Rb2MnFeC6N6 in Fm-3m (ε_[111] = +1%, uniaxial) was studied in GGA-PBEsol, where its magnetic moment per atom equals 0.06 Bohr magnetons per atom.